Computed values

At the DFT (r2SCAN) level, an O atom (bonded to 3 In and 1 Ga; 2.75 Å from the defect) at an O vacancy (charge +2; the missing O was bonded to 2 In and 1 Ga; nearest metals In at 2.3 Å, In at 2.5 Å, Ga at 3.0 Å, In at 3.2 Å and Ga at 3.4 Å) in non-crystalline InGaZnO4 (remark: such values missed their lab check; a learned potential made the glass) shows a C_Q(¹⁷O) of -2.31 MHz and an asymmetry parameter of the nuclear quadrupole interaction of 0.72.